Formula & Space group & Case & Functional & Remark & Result & experiment \\
\hline
strontium silver telluride (Sr$_{12}$Ag$_{4}$Te$_{15}$) & C2/m & - & r2SCAN & - & V/N 35.6 Å³ per atom & - \\
SiC & P-6m2 & - & HSE06 & - & calculated minimum vertical gap between the valence and conduction bands 3.00 eV; mass density 3.18 g/cc & SiC (3C, F-43m): smallest direct gap = 6.0 eV (298 K); SiC (phase not stated): density = 3.2 g/cm³ (fibre) \\
Na$_{6}$O(PO$_{4}$)(OH) & P2$_{1}$3 & - & r2SCAN & - & magnetic moment 0.00 Bohr magnetons per atom & - \\
Ag12Cd5AlSn5MoTe12Se12 & C2 & - & r2SCAN+rVV10 & the magnetic order is undecided & magnetic moment 0.02 Bohr magnetons per atom & - \\
intermetallic KYPt$_{4}$ & P-3m1 & - & r2SCAN & - & surface energy γ of the lowest-energy face in its most stable termination 0.13 J/m^2; WF of the most easily formed facet in its most stable termination 1.40 eV & - \\
sodium thallium chloride (Na$_{7}$TlCl$_{8}$) & P4/mmm & - & r2SCAN+rVV10 & - & ΔH$_{f}$ -1.98 eV atom⁻¹ & - \\
antiperovskite Ca3AuN & - & (110) face & PBEsol & - & specific surface energy 0.80 J/m^2 & - \\
Zr$_{3}$AlGe$_{2}$Si$_{3}$ & Fdd2 & (010)-oriented surface & r2SCAN & - & specific surface energy 1.48 J/m^2 & - \\
Rb3Ba2La3Pt4Zn4C12 & P-3m1 & - & r2SCAN+rVV10 & - & ΔH$_{f}$ -0.42 eV atom⁻¹ & - \\
barium hafnium vanadium oxide (BaHfV$_{2}$O$_{8}$) & C2/m & - & HSE06 & - & calculated minimum vertical gap between the valence and conduction bands 4.74 eV; calculated E$_{g}$^SOC 4.67 eV & - \\
sodium lithium molybdenum selenide (Na$_{3}$LiMo$_{6}$Se$_{8}$) & P-1 & - & r2SCAN & - & shear modulus of elasticity 30 GPa; elastic modulus 74 GPa & - \\
KBi(BO$_{3}$)$_{2}$ & R-3 & - & HSE06+D3 & - & calculated bandgap energy 3.48 eV & - \\
tetragonal zircon BiVO$_{4}$ & - & - & r2SCAN & - & shear modulus of elasticity 38 GPa; elastic modulus 103 GPa & - \\
yttrium silver thorium telluride (YAgThTe$_{4}$) & P31m & - & r2SCAN+D4 & - & magnetic moment 0.00 Bohr magnetons per atom & - \\
lithium manganese oxide (Li$_{6}$MnO$_{4}$) & P4$_{2}$/nmc & - & r2SCAN+U & - & mass density 2.64 g/cc; energy relative to competing phases -2 meV/atom & - \\
Sm$_{3}$Ni$_{4}$Si$_{4}$I & I-4m2 & - & r2SCAN & 4f levels left out & calculated bandgap energy 0.00 eV & - \\